Computed values

* diamond cubic elemental silicon, defect pair of a substitutional In impurity and a substitutional Te impurity, charge 0, spin 1/2, about C3v symmetry, nucleus: In with 3 Si at 2.50 Å and 1 Te at 2.85 Å, part of the defect, 4.35 Å from the atom with the most spin: PBEsol on HSE06 geometries (remark: the cell is far too small for this state) spin density integrated over the atom's Voronoi cell 0.013 electrons
* 4H-SiC (P63mc), vanadium (V, which isn't a vacancy) on Si's site next to interstitial F, 4H polytype, charge -1, spin 1/2, on the hexagonal site of Si, about Cs symmetry, nucleus: Si with 4 C at 1.85 to 1.90 Å, 3.1 Å from the atom with the most spin, mean of 2 alike: DD-PBE0 on HSE06 geometries (remark: a mean over unlike nuclei or directions) spin density integrated over the atom's Voronoi cell 0.009 electrons
* diamond-cubic Ge (Fd-3m), Co on Ge's site, at the measured lattice, charge -1, spin 1, about C3v symmetry, nucleus: Ge with 4 Ge at 2.44 to 2.45 Å, 6.18 Å from the atom with the most spin, mean of 6 alike: DD-PBE0 on HSE06 geometries (remark: a mean over unlike nuclei or directions; sensitive to the k-mesh) spin density integrated over the atom's Voronoi cell 0.015 electrons
* monoclinic hafnium dioxide, defect pair of substitutional Ba on the Hf site and substitutional S on the O site, charge +1, spin 1/2, on the O site with 3 Hf at a mean 2.08 Å, about C1 symmetry, nucleus: Hf with 6 O at 2.02 to 2.22 Å and 1 S at 2.48 Å, 2.48 Å from the atom with the most spin: r2SCAN on HSE06 geometries (remark: this charge is never the stable one) spin density integrated over the atom's Voronoi cell 0.003 electrons
* hexagonal lanthanum(III) oxide (P-3m1, #164), defect pair of substitutional F on the O site and a La vacancy, charge -3, spin 1/2, on the O site with 4 La at a mean 2.39 Å, about Cs symmetry, nucleus: La with 7 O at 2.35 to 2.80 Å, 3.76 Å from the atom with the most spin, mean of 2 alike: DD-PBE0 on HSE06 geometries spin density integrated over the atom's Voronoi cell 0.063 electrons